{"compound": "SrCa5Mg4", "space_group": "P4/mmm", "method": "PBEsol", "DOS near E_F (about ±0.4 eV) [states/eV per atom]": 0.967}
{"compound": "monoclinic Bi4In2Ba3", "space_group": "C2/m", "method": "PBEsol", "DOS near E_F (about ±0.4 eV) [states/eV per atom]": 0.314}
{"compound": "tetragonal Al2Rh4MnCr", "space_group": "P4/mmm", "system": "tungsten on the chromium site, sublattice concentration 1/4", "method": "N12", "DOS near E_F (about ±0.4 eV) [states/eV per atom]": 0.563, "spin polarization near the Fermi level [%]": 52.93, "M_tot per cell [Bohr magnetons]": 27.52, "largest atomic spin magnetic moment [Bohr magnetons]": 3.551}
{"compound": "rhombohedral Sn2Ca", "space_group": "R-3m", "system": "indium on the tin site (6-fold site), In doping level: 25%", "method": "LDA", "DOS near E_F (about ±0.4 eV) [states/eV per atom]": 0.385}